The reaction O-H* + SiH2(NEt2)2 → O-SiH2(NEt2)* + HNEt2 (first ligand exchange) on chlorinated α-Al$_{2}$O$_{3}$(0001), with 5.1 terminal Cl and 5.1 bridging OH per nm² (1.37 nm² cell) was studied in RPBE//r2SCAN+rVV10 (remark: r2SCAN+rVV10 missed its lab check on barriers; the path ends above the lowest product, and the step's own rise may be far lower), where its maximum uphill energy along the full pathway through desorption, from any state to any later one equals 3.74 eV.

An O atom (bonded to 1 C at 1.18 Å; bonded to the added C; 2.0 Å into the amorphous SiO2 from the interface) at interstitial C (charge -1; spin moment 1 μB; 1.1 Å into the amorphous SiO2 from the interface) in a stack of SiO$_{2}$/4H-SiC(1-100) was studied in HSE06 (remark: one small model of the interface; includes a wider rearrangement of the stack; atoms move off their sites), where its q$_{IAO}$(O) in the ground state equals -0.35 e.

Within r2SCAN+rVV10, the band of the antisymmetric N-H stretch of weakly hydrogen-bonded NH2 bonded to Si (2 modes per cell) at the reacting site after the step N-MoF5* + NH3 → N-MoF4(NH2)* + HF (earlier: MoF6 binds at N-H and loses F as HF; one surface proton had also moved) on β-Si3N4(0001) with 6.0 NH2 and 6.0 NH per nm² (1.5 nm² cell) (remark: not checked against measurements; the product may have lower forms) is found to have an IR band intensity per simulation cell (electric field along the surface normal) of 8.7 km/mol.

Within HSE06 on r2SCAN geometries, an O atom (bonded to 3 Ga; 2.59 Å from the defect) at interstitial H (charge -1; as H on metal; nearest metals Ga at 1.9 Å, In at 1.9 Å, Ga at 3.0 Å, Ga at 3.2 Å and Ga at 3.5 Å) in amorphous In-Ga oxide (In:Ga = 1:5) (remark: such values missed their lab check; a learned potential made the glass; usually not the lowest form at this charge) is found to have a ¹⁷O NMR quadrupolar coupling parameter C_Q of 5.75 MHz.

the aqueous-phase hydrolysis of the Al-N linkage by H$_{3}$O⁺ in the AlF$_{2}$(H$_{2}$O)-NHAl(OH)$_{2}$(H$_{2}$O) cluster representing AlN (3 further explicit waters, etchant at 1 mol/L, hydrolysis) was studied in r2SCAN-D4/SMD//B3LYP-D4 (remark: this method missed its lab check; the metal has fewer neighbors than in many solids, so may react far more easily than its film; the metal may hold too few waters; ωB97M-V's barriers on metals are below measured ones; forms with a further bridge, which can be much lower, were left out), where its activation free energy at 25 °C (largest rise from the reactants or any earlier minimum) equals 64.7 kJ/mol and its log₁₀(k$_{TST}$/s⁻¹) per bond (25 °C, [etchant] = 1 M) equals 1.5.

The etch reaction SnF4(s) + CO(g) → SnF4(CO)(g) of solid SnF$_{4}$ in I4/mmm was studied in RPBE//r2SCAN+rVV10 (remark: only r2SCAN+rVV10 has a lab check's verdict), where its energy change of the overall reaction per etched atom equals 0.21 eV.

Within r2SCAN, diffusion of the Ni vacancy along the coincidence interface of Si-terminated NiSi2(111) with Ta-terminated WC-type TaN(0001) (matched at 7:12 surface cells, rotated by 10.9°, TaN strained by -1% and -1%) (remark: this method missed its lab check; an idealized interface) is found to have an energy change on moving the defect from bulk NiSi$_{2}$ to the boundary (negative if energetically favourable) of -0.58 eV.

A Ni interstitial defect (Ni$_\text{i}$) in stibnite diantimony trisulfide in Pnma, orthorhombic (in the growth that favours it most, with chemical potentials relative to the elements of -0.58 eV for Ni) was studied in r2SCAN+rVV10 with HSE06 band edges (remark: a lower state may be missing; not checked against measurements), where its formation energy at the VBM for charge state +4 equals -0.90 eV, its formation energy at the VBM for charge state +3 equals -0.97 eV, its formation energy at the VBM for charge state +1 equals 0.02 eV, its formation energy at the VBM for charge state 0 equals 0.96 eV, its formation energy at the VBM for charge state -1 equals 2.53 eV and its formation energy at the VBM for charge state -2 equals 3.53 eV.

Within G0W0@ωB97X-D3(BJ)//ωB97X-D3(BJ), gaseous n-C4H10 (name: butane) is found to have a negative of the energy of occupied level 7 relative to vacuum, counted from the highest, degenerate levels grouped of 14.8 eV, a negative of the energy of occupied level 8 relative to vacuum, counted from the highest, degenerate levels grouped of 16.2 eV and a negative of the energy of occupied level 9 relative to vacuum, counted from the highest, degenerate levels grouped of 19.4 eV.

The F–vacancy complex (FO–VTi) in rutile titanium(IV) oxide (charge -3) was studied in r2SCAN (remark: such values missed their lab check), where its O 1s XPS binding energy shift from the pristine host (initial-state approximation, one atom 2.2 Å away from the defect center) equals -0.24 eV, its initial-state O 1s core-level binding-energy shift relative to the perfect crystal, averaged over 2 atoms 2.3 Å from the defect center equals -0.12 eV, its O 1s XPS binding energy shift from the pristine host (initial-state approximation, one atom 2.5 Å away from the defect center) equals -0.35 eV, its oxygen 1s initial-state chemical shift in binding energy, referenced to the perfect lattice and averaged over the 2 atoms in the lower-valued of 2 distinct sets lying 3.0 Å from the centre of the defect equals -0.03 eV, its initial-state O 1s core-level binding energy shift relative to the pristine crystal, averaged over 2 atoms at 3.0 Å from the defect center (higher value of 2 inequivalent site types at that distance) equals 0.08 eV and its O 1s XPS binding energy shift from the pristine host (initial-state approximation, one atom 3.2 Å away from the defect center) equals -0.34 eV.

the H$_{3}$O⁺-promoted hydrolysis of the Si–N bond of the Si3N4 model cluster SiF$_{3}$-NHSiH$_{3}$ in water (1 further explicit water, etchant at 1 mol/L, associative path) was studied in LC-ωPBE-D3(BJ)/SMD//B3LYP-D4 (remark: this method missed its lab check; with so few waters the separated reactants lie too high, so the etchant seems too reactive), where its ΔG of the reactant complex vs. separated reactants (25 °C) equals 30.7 kJ/mol, its Gibbs free energy of the first transition state (Si-O bond formation) relative to the separated reactants at 25 °C equals 56.7 kJ/mol, its free-energy difference at 25 °C (first intermediate, an adduct, minus separated reactants) equals 7.4 kJ/mol, its G$_{rel}$ of the 2nd TS (H transfer, 25 °C, reference: reactants at infinite separation) equals 26.9 kJ/mol, its G$_{rel}$ of intermediate 2 (adduct, 25 °C, reference: reactants at infinite separation) equals 11.8 kJ/mol and its ΔG‡(TS3) relative to separated reactants (Si–N scission + 2 H transfers, 25 °C) equals 48.3 kJ/mol.

The reaction Br(g) → Br(surface) on Br-covered InP(110) at a coverage of 4.1 Br atoms/nm², starting from the clean surface (1.47 nm² cell) was studied in HSE06//r2SCAN+rVV10 (remark: r2SCAN+rVV10 missed its lab check on metals; a rebuilt layer, which a real surface needn't reach), where its mean reaction energy between zero coverage and this coverage equals -2.67 eV.